DFT results

* BiNiCrO5 in P-1: DFT-HSE06 optical dielectric constant 5.12, optical refractive index 2.26, birefringence magnitude 0.192, electronic zero-frequency reflectivity R(0) 0.150, electronic polarizability 14.4 Å³ per formula unit